Calculated properties

Crystal	Space group	Method	Formation energy [eV atom⁻¹]
trigonal Ta₂LiS₄	No. 164	r2SCAN+rVV10	-1.4